Crystal & Symmetry & Case & Method & Remark & Result \\
\hline
MgCd$_{2}$HgTe$_{4}$ & P3m1 & (11$\bar{2}$0)-oriented surface, 6.9 Å film & PBEsol & - & electron affinity 3.72 eV \\
Zr$_{2}$Al$_{2}$Si$_{2}$C$_{5}$ & R$\bar{3}$m & substitutional germanium on the carbon site (Ge$_{\mathrm{C}}$) (4-fold site), 1 in 15 & PBEsol & - & density of states within about 0.4 eV of the Fermi level 0.211 states/eV per atom \\
Ta$_{3}$SiGe$_{5}$ & C2 & - & PBEsol & - & formation energy -0.35 eV/atom \\
BaSc$_{2}$As$_{2}$ & I4/mmm & (101)-oriented surface, 4.2 Å film & vdW-DF-cx & doubtful: it includes the strain energy of another functional's geometry & surface energy 1.03 J/m2 \\
Ga2GeSe & I-42d & - & PBEsol & - & bulk modulus 59 GPa \\
Pd$_{2}$In$_{3}$ & P$\bar{3}$m1 & - & r²SCAN+SOC & - & density of states within about 0.4 eV of the Fermi level 0.270 states/eV per atom \\
ThNI & P4/nmm & 2D sheet, 3 layers & MS2 & - & electron affinity 3.19 eV \\
TiCu3O4 & P2/m & neutral O vacancy (3-fold site), 32-atom cell, from the pure elements & r²SCAN+D3(BJ) & doubtful: it includes the strain energy of another functional's geometry & formation energy 4.72 eV \\
Sc$_{4}$RhPd$_{3}$ & P4/mmm & (110)-oriented surface, 9.1 Å film & r2SCAN & - & surface energy 1.34 J/m2 \\
Mo$_{2}$Zn & P$\bar{3}$m1 & (10$\bar{1}$0)-oriented surface, 19.1 Å film & LDA (VWN) & - & density of states within about 0.2 eV of the Fermi level 0.642 states/eV per atom \\
Ti6MoCo5 & Immm & (001) surface, 12.6 Å film & PBEsol & - & magnetic moment 0.00 μB/atom \\
Ba$_{2}$Cd & I4/mmm & substitutional tin on the cadmium site (Sn$_{\mathrm{Cd}}$), 1 in 9 & PBEsol & - & substitution energy -0.96 eV \\
CrFeIr$_{2}$ & Pmm2 & neutral interstitial carbon atom (C$_{\mathrm{i}}$), 32-atom cell & r2SCAN & doubtful: the cells may be in different spin or electronic states, so their differences needn't come from the stated change & density of states within about 0.4 eV of the Fermi level 0.713 states/eV per atom \\
VRh$_{2}$ & - & (100) thin film, about 10 Å thick & AM05 & - & calculated band gap 0.00 eV \\
PbHg$_{3}$Te$_{4}$ & P$\bar{4}$3m & substitutional bismuth on the lead site (Bi$_{\mathrm{Pb}}$), 1 in 4 & MACE-MPA-0 (machine-learned potential) & - & substitution energy 0.57 eV \\
Ca$_{2}$Pd$_{2}$In$_{3}$ & C2/m & (001)-oriented surface, 13.6 Å film & r2SCAN & - & work function 3.96 eV \\
KBS2 & R-3c & - & PBEsol & - & calculated smallest direct gap 2.641 eV \\
Cd$_{3}$Zn$_{3}$S$_{5}$Se & P1 & neutral zinc vacancy defect (Vac$_{\mathrm{Zn}}$) (site 1 of 3), 24-atom cell, from the pure elements & MACE-MPA-0 (machine-learned potential) & - & formation energy 2.82 eV \\
trigonal RhCoCu2Al6 & P3m1, trigonal & - & r2SCAN & - & lattice constant a 4.073 Å; lattice constant c 10.06 Å \\
Pd3Al & P4/mbm & Si substituting for Al, 1 in 8 & PBEsol & - & substitution energy 0.23 eV \\
Cs$_{2}$Cd$_{2}$AsBi & P4mm & substitutional aluminum on the cadmium site (Al$_{\mathrm{Cd}}$), 1 in 8 & vdW-DF2 & doubtful: it includes the strain energy of another functional's geometry & substitution energy -0.14 eV \\
TaNi$_{4}$Ga & C2/m & - & HSE06 & doubtful: it includes the strain energy of another functional's geometry & formation energy -0.28 eV/atom \\
NiCu$_{5}$Al$_{6}$ & Cmmm & (010)-oriented surface, 12.3 Å film & HSE06 & doubtful: it includes the strain energy of another functional's geometry & surface energy 0.76 J/m2 \\
NaGaO$_{2}$ & I$\bar{4}$2d & (110)-oriented surface, 7.3 Å film & HSE06 & - & electron affinity 2.68 eV \\
MgBeSn$_{2}$P$_{4}$ & I$\bar{4}$ & - & HSE06 & - & shear modulus (Hill average) 40.37 GPa; Young's modulus (Hill average) 102.0 GPa; elastic constant C11 104.6 GPa; elastic constant C12 53.63 GPa; elastic constant C13 53.46 GPa; elastic constant C33 117.1 GPa \\
HfAuN & Pmmn & - & MVS & - & density of states within about 0.2 eV of the Fermi level 0.150 states/eV per atom \\
In$_{2}$Al$_{2}$PSb$_{3}$ & Pm & neutral antisite aluminum on the phosphorus sublattice (Al$_{\mathrm{P}}$), 32-atom cell, from the pure elements & PET-OMat-S (machine-learned potential) & - & formation energy 1.78 eV \\
BaInP & Pnma & Se substituting for P, 1 in 8 & r²SCAN+D3(BJ)+SOC & - & density of states within about 0.4 eV of the Fermi level 0.254 states/eV per atom \\
CaAgBi & Cmc21 & Mg substituting for Ag, 1 in 8 & MS1 & - & calculated gap between filled and empty levels 0.000 eV \\
BaAg$_{4}$As$_{2}$ & P4$_{2}$/mnm & (001)-oriented surface, 8.6 Å film & r2SCAN & - & mean distance to the nearest neighbour 2.713 Å; distance between the film's outermost nuclei 7.009 Å; shortest distance between two atoms 2.576 Å \\
Mo$_{2}$Ru$_{3}$Co$_{3}$ & Amm2 & neutral antisite molybdenum on the cobalt sublattice (Mo$_{\mathrm{Co}}$) (site 2 of 2), 32-atom cell, from the pure elements & HSE06 & doubtful: it includes the strain energy of another functional's geometry & formation energy -0.06 eV \\
CaWO4 & P2/c & neutral O vacancy (4-fold site), 24-atom cell & HSE06 & - & mean outward shift of the defect site's first shell of neighbours -0.032 Å; largest shift of a host atom 0.210 Å \\